DFT results

bare Si(100), with buckled dimers (p(2×2)), F atom (in C4F6, which has no bond to the surface; bonded to C; F-C 1.30 Å; one of 2 alike) of reacted octafluorocyclobutane (split into C4F6 (with no bond to the surface) and 2 × F (on Si)), coverage 0.85 per nm² | r2SCAN ΔSCF on r2SCAN+rVV10 geometries (remark: not checked against measurements; other products may be lower; less sure, as electrons probably drifted into a level that the hole pulls down) | F 1s binding energy shift relative to F bonded to C in gas-phase C$_{4}$F$_{8}$: -0.78 eV | final-state effect on the F 1s core-electron binding energy shift from F bonded to C in gaseous C$_{4}$F$_{8}$: -1.27 eV
amorphous SiO$_{2}$ with 4.1 OH/nm², dichlorobis(cyclopentadienyl)hafnium adsorbed on a full inhibitor layer of acetic acid (bound by AcOH + OH* → C2H3O2* + H2O; 3.4 per nm²), less one molecule per cell,, 1.45 nm² cell | transition-state theory on rev-vdW-DF2//r2SCAN+rVV10 (remark: not checked against measurements; one patch of a glass that a learned potential made; the slab has a lower form; with estimated vibrations) | activation energy of non-dissociative desorption at 250 °C (Arrhenius): 0.77 eV | decadic logarithm of the molecular desorption rate constant in s⁻¹ at 150 °C: 8.4 | decadic logarithm of the molecular desorption rate constant in s⁻¹ at 250 °C: 10.2 | decadic logarithm of the molecular desorption rate constant in s⁻¹ at 350 °C: 11.4
amorphous Si$_{2}$N$_{2}$O surface terminated with 1.7 NH$_{2}$, 3.4 OH and 3.4 NH groups per nm², reaction Hf(NMe2)4 → HfC8H24N4(H)* (in which the surface's O-H bond parts, with what it took from the surface in brackets; Hf(NMe2)4 = tetrakis(dimethylamido)hafnium), 1.18 nm² cell, gas at 10 Pa | transition-state theory on optB88-vdW//r2SCAN+rVV10 (remark: r2SCAN+rVV10 missed its lab check on sticking probabilities; crowded by its periodic images; from a constrained structure, not a true saddle; its edge-sharing tetrahedra may be unusually reactive; one patch of a glass that a learned potential made; the adsorbed molecule has a nearly broken bond; the product can fall back, so it assumes a further step that takes 1 s; the slab has a lower form; with estimated vibrations) | log10 of net reaction events per site per second at 150 °C, disregarding competing reactions: -3.5 | log10 of net reaction events per site per second at 250 °C, disregarding competing reactions: -6.9 | log10 of net reaction events per site per second at 350 °C, disregarding competing reactions: -9.2 | log10 of net reaction events per site per second at 450 °C, disregarding competing reactions: -10.9
Co/Si-terminated CoSi(100) with adsorbed SiHI$_{2}$ | rev-vdW-DF2 | net adsorbate charge (Bader partitioning of the electron density): -0.06 e | ΔΦ upon adsorption (1 adsorbate per 1.17 nm²): -0.15 eV | ω$_{max}$ of the adsorbate (harmonic): 1586 cm^-1
a 4-layer stack of BN in Ab Ca Ab Ba stacking, sites lettered from the bottom, anions in capitals | r2SCAN+rVV10 (remark: not checked against measurements) | interlayer binding energy E$_{b}$ per interface: 21.18 meV/Å² | potential step (top vacuum minus bottom vacuum): 4.0 mV | OOP 2D polarization (positive when pointing up): 0.035 pC/m
perovskite SrTiO3 with 3 La for Sr and 3 Al for Ti in 8 formula units, one quasi-random cell, stress-free, space group P1, pseudocubic axes a ≤ b ≤ c | DFT-LDA (remark: not checked against measurements; omits the quantum motion that keeps real SrTiO3 non-polar; includes local shifts around the defects) | average polar displacement of Ti along a: 0.003 Å | average b-axis polar displacement of titanium atoms: 0.004 Å | average c-axis polar displacement of titanium atoms: 0.018 Å | ionic dipole moment per unit volume from formal charges: 0.6 μC cm⁻²
gas-phase electron-impact dissociative ionization RuS + e⁻ → Ru⁺ + S + 2e⁻ | r2SCAN-D4//ωB97X-D3(BJ) (remark: not checked against measurements; includes a large, rough spin-orbit shift; an atom's spin-orbit lowering may be too small) | thermochemical threshold at 0 K: 11.88 eV
NH$_{3}$/Ge(100)-p(2×2), clean surface with buckled dimers, coverage 0.78 per nm², intact | RPBE-D3//r2SCAN+rVV10 (remark: the same calculation in r2SCAN+rVV10 missed its lab check) | electronic adsorption energy ΔE$_{ads}$, exothermic negative: -0.88 eV
abstraction Ta(CH$_{3}$)$_{3}$Cl$_{2}$(g) + SiH$_{3}$(g) → Ta(CH$_{3}$)$_{3}$Cl(g) + SiH$_{3}$Cl(g) | ωB97X-D3(BJ) | length of the reacting Ta–Cl bond in the first reactant: 2.33 Å | MBO(Ta–Cl) for the reacting bond in the first reactant: 1.11 | Hirshfeld charge of Ta in the first reactant: 0.68 e
amorphous HfO$_{2}$ with 6.7 OH/nm², FC6H4NH2 adsorbed, 1.19 nm² cell | transition-state theory on ωB97M-V//r2SCAN+rVV10 (remark: not checked against measurements; one patch of a glass that a learned potential made) | activation energy of non-dissociative desorption at 250 °C (Arrhenius): 1.39 eV | decadic logarithm of the molecular desorption rate constant in s⁻¹ at 150 °C: 1.9 | decadic logarithm of the molecular desorption rate constant in s⁻¹ at 250 °C: 5.0 | decadic logarithm of the molecular desorption rate constant in s⁻¹ at 350 °C: 7.2 | decadic logarithm of the molecular desorption rate constant in s⁻¹ at 450 °C: 8.7
m-phase HfO$_{2}$ (P21/c) containing yttrium at 12.5% and tantalum at 12.5% of all cations, stress-free, one quasi-random Hf24Y4Ta4O64 cell | r2SCAN+rVV10 (remark: not checked against measurements) | min(a$_{pc}$, b$_{pc}$, c$_{pc}$): 5.106 Å | second-longest pseudocubic lattice parameter: 5.210 Å | long-axis lattice parameter of the pseudocubic cell: 5.263 Å
monoclinic ZrO$_{2}$ (space group P2$_{1}$/c, no. 14), H–Ca defect pair (H$_\text{i}$–Ca$_\text{Zr}$), charge -1, C1 symmetry, atom: the defect's H, with 1 O, 1 Ca and 1 Zr as neighbours | r²SCAN | highest single-atom vibrational wavenumber with all other atoms frozen: 3116 cm^-1 | single-atom vibrational frequency along the axis of intermediate stiffness with all other atoms frozen: 1195 cm^-1 | Einstein wavenumber along the softest principal axis (all other atoms fixed): 738 cm^-1